freestanding ZrO2 membrane with (-111) faces and 5 cation layers, derived from the monoclinic P21/c polymorph, under +1.5% biaxial strain, clean surfaces | r²SCAN+rVV10 (remark: not checked against measurements) | mean nearest-neighbor cation–anion distance in cation layer 1 from the surface (two-face average): 2.133 Å | mean nearest-neighbor cation–anion distance in cation layer 2 from the surface (two-face average): 2.152 Å | mean nearest-neighbor cation–anion distance in cation layer 3 from the surface (two-face average): 2.151 Å